Formula; Case; Functional; Remark; Result
α-cristobalite SiO2(101) with 2.4 OSiMe3 and 2.4 OH per nm²; reaction O-H* + AlMe3 → O-AlMe2* + CH4 (first ligand exchange), 1.63 nm² supercell; HSE06-D3(BJ)//r2SCAN+rVV10; r2SCAN+rVV10 missed its lab check on barriers; "forward barrier from the adsorbed state 0.52 eV; TS energy relative to isolated reactants -0.43 eV; activation barrier for the reverse reaction, starting from the adsorbed products 1.53 eV"
Ge(110), with one H on each top Ge atom; etch step (*Ge)(*GeH)2Ge• + CH2F2(g) → (*Ge)(*GeH)2GeF + CH2F(g) (the dangling bond taking F from CH2F2), 1.36 nm² cell; HSE06-D3(BJ)//r2SCAN+rVV10; "this method missed its lab check on barriers; semilocal DFT tends to lower or remove radicals' barriers"; "forward barrier from the adsorbed state 1.44 eV; TS energy relative to isolated reactants 1.26 eV; E_a,rev (from adsorbed products) 0.98 eV; overall activation energy (maximum energy rise from any state to any later state, desorption included) 1.44 eV"
β-Si3N4(0001) surface with 6.0 NH2 groups and 6.0 NH groups per nm²; etch step (*N)2(*NH)Si(SH) + HCl(g) → (*N)2(*NH)SiCl + H2S(g) (HCl replacing SH), 1.50 nm² surface cell; HSE06-D3(BJ)//r2SCAN+rVV10 with a ωB97M-V cluster correction; "r2SCAN+rVV10 missed its lab check on barriers; a higher saddle may lie on the way; a lower path may exist; a proton is already shared or passed in the adsorbed state; the saddle may be that of another motion"; forward barrier from the adsorbed state 2.32 eV
clean silicon (001) surface with a 2×1 reconstruction; "reaction Si(SiH3)4(g) → Si(SiH3)3* + SiH3* (dissociative adsorption; the two halves go to facing atoms of two dimer rows) at whichever two nearby dimer atoms give the lowest path (bare Si and bare Si), 2.36 nm² surface cell"; rev-vdW-DF2//r2SCAN+rVV10; "r2SCAN+rVV10 missed its lab check on barriers; a barrierless path may exist; a lower path may exist; a spin crossing wasn't calculated; other bonds change too; the saddle covers only part of the step; the saddle may be that of another motion"; "E_a (relative to the adsorbed state) 0.16 eV; E_TS relative to separated reactants -0.68 eV; barrier for the reverse reaction 3.14 eV; overall barrier height, largest energy difference between any state and a later, higher one 0.16 eV"